Simulation summary

9R-barium germanate by SevenNet-0 (machine-learned potential) (remark: without LO-TO splitting) => highest Γ-point phonon frequency 642 1/cm
BaPtSi3 [I4mm, tetragonal], under biaxial strain of -4.5% in the (001) plane, other dimensions fixed by PET-OMAD-S (machine-learned potential) (remark: without LO-TO splitting) => highest Γ-point phonon frequency 386 1/cm
InGa4AlN6 [P3, trigonal] by PET-OMAD-S (machine-learned potential) (remark: without LO-TO splitting) => highest Γ-point phonon frequency 708 1/cm
Mo3S5Se [P3m1, trigonal] by GFN1-xTB (tight binding) (remark: doubtful: it relaxed to a cell whose proportions differ from the given one's by over 8%; without LO-TO splitting) => highest Γ-point phonon frequency 400 1/cm
Fe4CoSi2 [R-3m, rhombohedral] by MACE-MPA-0 (machine-learned potential) (remark: without LO-TO splitting) => highest Γ-point phonon frequency 290 1/cm
K2GeCl6 [I4/m, tetragonal] by PBEsol+D3 (remark: doubtful; without LO-TO splitting) => highest Γ-point phonon frequency 315 1/cm
GaAlP2 [P3m1, trigonal] by DFT-PBEsol (remark: without LO-TO splitting) => highest Γ-point phonon frequency 459 1/cm
La2PdCuO6 [R-3, rhombohedral] by MACE-MPA-0 (machine-learned potential) (remark: without LO-TO splitting) => highest Γ-point phonon frequency 498 1/cm
GaBPAs [R3m], -1.2% biaxial strain in the (0001) plane by DFT-HSE06 (remark: without LO-TO splitting) => highest Γ-point phonon frequency 735 1/cm
Li2SnTe3 [Imm2, orthorhombic] by DFT-PBEsol (remark: without LO-TO splitting) => highest Γ-point phonon frequency 348 1/cm
ScZrP2 [R-3m, rhombohedral] by N12 (remark: without LO-TO splitting) => highest Γ-point phonon frequency 369 1/cm
CoSn8 [P-62m, hexagonal] by PET-OMat-S (machine-learned potential) (remark: without LO-TO splitting) => highest Γ-point phonon frequency 181 1/cm